Computed values

Crystal  Space group  Case  Theory  Electronic density of states near the Fermi level (within about 0.2 eV) [states/eV per atom]
Sc₅PtAu₄  P4/mmm, #123  -  DFT (PBEsol)  0.728
PtB  I4/mmm, #139  -  HSE06 hybrid DFT  0.074
(110) V₅Mo surface  C2/m, #12  11.0 Å film  DFT (PBEsol)  1.524
Zr8Bi  I4/mmm  (001) surface, 6.3 Å film  DFT (PBEsol)  1.359
TiGa  I41/amd  (001) surface, 9.6 Å film  r2SCAN meta-GGA  0.697
HfPd₂Cu  -  (100)-cut slab, about 8 Å thick ({110} on the underlying tetragonal axes), with Li for the outermost Cu  r2SCAN meta-GGA  0.741
Ba₃Al₂Sn₂  Immm, #71  -  HSE06 hybrid DFT  0.291
(112̄0) V₃CoNi₂Si₃ surface  P3m1, #156  7.4 Å film  r2SCAN+rVV10  0.699
(100) HfGaAl surface  P4/nmm, #129  7.7 Å film  DFT-LDA  0.562
(001) TiVGe surface  Pnma, #62  16.0 Å film  DFT-LDA  0.878
Sc2Zn  I4/mmm  (100) surface, 9.8 Å film  DFT-LDA  1.422
(010) SrPdNiGa₅ surface  Imm2, #44  17.8 Å film  HSE06 hybrid DFT  0.317
(110) Mg₂Y₃In surface  P4/mmm, #123  10.6 Å film  DFT (PBEsol)  1.248
PdSe  -  (112̄0)-cut slab, about 11 Å thick, with Te for the outermost Se  mBEEF  0.417
(100) LaNiRuGe₂ surface  I4̄m2, #119  12.2 Å film  DFT-LDA  0.515
(001) La₂PdAl₂ surface  C2/m, #12  9.2 Å film  r2SCAN+SOC  0.972